{"compound": "CrAs", "space_group": "Pnma", "system": "(010) surface, 5.4 Å film", "method": "PET-OMat-S (machine-learned potential)", "surface energy [J m-2]": 1.44}
{"compound": "NbHfNO₃", "space_group": "P2₁, No. 4", "system": "(100)-oriented surface, 9.9 Å thick", "method": "DFT (r2SCAN)", "surface energy [J m-2]": 1.48}
{"compound": "SiSn", "space_group": "P3m1, No. 156", "system": "(11-20)-oriented surface, H-capped slab of thickness 4.2 Å", "method": "PET-MAD-S 1.6 (machine-learned potential)", "surface energy referenced to the bulk and molecular H₂ [J m-2]": 0.384}
{"compound": "SnSi₂O₆", "space_group": "C2, No. 5", "method": "SevenNet-l3i5 (machine-learned potential)", "E_f [eV per atom]": -2.29}
{"compound": "Pb₂Ca₆NSe", "space_group": "Fm-3m, No. 225", "system": "Cl at the Se position (Cl_Se), 1/4 substitution", "method": "DFT (PBEsol)", "lattice parameter along the a axis [Å]": 10.22, "average distance from the dopant site to its 6 nearest neighbors [Å]": 2.756, "volume change per atom [%]": -1.280}
{"compound": "cristobalite-type GeO₂", "space_group": "P4₁2₁2, No. 92", "system": "(001)-oriented surface, 10.8 Å thick", "method": "HSE06@PBE", "electron affinity [eV]": 5.26}
{"compound": "NbScSi₂", "space_group": "Pmn2₁, No. 31", "method": "PET-OMat-S (machine-learned potential)", "remark": "without LO-TO splitting", "highest-frequency Γ mode without LO–TO splitting [cm⁻¹]": 403}
{"compound": "RuNiSi₄", "space_group": "P4/mmm, No. 123", "method": "DFT (r2SCAN)", "remark": "doubtful: the cell and its end members may not have kept one structure", "energy relative to the composition-weighted average of NiSi₂ and RuSi₂ in their Fm-3m forms [meV atom⁻¹]": -62.95}
{"compound": "tetragonal Al₃Zr", "method": "DFT (PBEsol)", "N(E) within ~0.4 eV of E_F [states/eV per atom]": 0.274}
{"compound": "ScZnInO4", "space_group": "R3m", "method": "DFT (PBE)", "calculated maximum gap around the Fermi energy [eV]": 1.879, "calculated gap between the highest occupied and lowest unoccupied levels [eV]": 1.879}
{"compound": "ZrHf₄Se₁₀", "space_group": "C2/m, No. 12", "system": "2D sheet, 1 ML", "method": "DFT-LDA", "hole eff. mass (directional harmonic avg.) [m0]": 0.153}
{"compound": "PdPtGeSi", "space_group": "P2₁/m, No. 11", "system": "(010)-oriented surface, 3.6 Å thick", "method": "SevenNet-0 (machine-learned potential)", "surface energy [J m-2]": 0.97}
{"compound": "GaInAsSb", "space_group": "R3m, No. 160", "system": "(11-20)-oriented surface, 6.6 Å thick", "method": "DFT (PBE)", "electron affinity [eV]": 4.39}
{"compound": "Mg₃Hg₂S₄Se", "space_group": "R3m, No. 160", "method": "DFT (PBEsol)", "V/N [Å³ per atom]": 24.4}
{"compound": "Mg₂STe", "space_group": "P3m1, No. 156", "system": "neutral Mg vacancy (V_Mg) (next to 1 S and 3 Te), calculated in a cell of 36 atoms", "method": "DFT-LDA", "remark": "doubtful", "cell spin magnetic moment [Bohr magnetons]": 0.003, "maximum local spin moment [Bohr magnetons]": 0.000}
{"compound": "YSc2N3", "space_group": "I4/mmm", "method": "DFT (PBEsol)", "E_f [eV per atom]": -1.96}
{"compound": "Nb2AsP", "space_group": "Pmm2", "system": "(100) surface, 15.2 Å film", "method": "optB88-vdW", "work function φ [eV]": 4.82}
{"compound": "rhombohedral Al₄C₃", "system": "(11-20)-oriented surface, 5.0 Å thick", "method": "DFT (PBEsol)", "ionisation energy [eV]": 4.71}
{"compound": "SnGeSeS₃", "space_group": "Pm, No. 6", "method": "DFT-LDA", "V/N [Å³ per atom]": 21.2}
{"compound": "In₂SeS", "space_group": "R3m, No. 160", "system": "2D sheet, 4L", "method": "PBE0@PBE", "calculated smallest valence-to-conduction band gap at the same k-point [eV]": 1.952}
{"compound": "SrCaSbI", "space_group": "P4/mmm", "system": "(110) surface, 6.6 Å film", "method": "r²SCAN+D3(BJ)", "surface energy [J m-2]": 0.35}
{"compound": "3R graphite (C)", "system": "2D sheet, 4L", "method": "rev-vdW-DF2", "remark": "doubtful: differences from other cells or methods may come from unequal k-meshes, smearings or other settings", "vertical distance between the top and bottom atoms [Å]": 9.987, "average spacing between adjacent layers [Å]": 3.329}
{"compound": "AsSbBr₃I₃", "system": "2D sheet", "method": "WC", "calculated E_gap [eV]": 2.20}
{"compound": "Sn₂TaS₃Se₃", "space_group": "Cm, No. 8", "system": "2D sheet, 2L", "method": "optB86b-vdW", "N(E) within ~0.2 eV of E_F [states/eV per atom]": 0.213}